Computed values

Crystal  Case  Method  Remark  O 1s BE shift, initial-state part (reference: O bonded to C in gas-phase Cr(CO)6) [eV]
hydroxylated monoclinic HfO2(-111), with 2.3 terminal OH and 2.3 bridging OH per nm²  O atom (bonded to C, and to 2 Hf of the surface) of intact adsorbed Cr(CO)6, coverage 0.76 per nm²  r2SCAN ΔSCF on r2SCAN+rVV10 geometries  not checked against measurements; a bond of the surface opens  -1.83